We ran r2SCAN+rVV10 on a free-standing (112) film of 8 cation layers cut from tetragonal (P42/nmc) HfO2 (indexed on a 3.6 × 3.6 × 5.2 Å cell, with 3 HCl taken up on each face per 36 Å² cell) (remark: not checked against measurements; it may have no barrier to the lower form; only metastable) and found that its σ_surf along the 5.04 Å cell vector (tension-positive convention) is -2.04 N/m, its τ_⊥ (surface stress normal to the 5.04 Å cell edge, tension positive) is -0.58 N/m and its magnitude of the surface shear stress along the 5.04 Å cell edge is 0.07 N/m.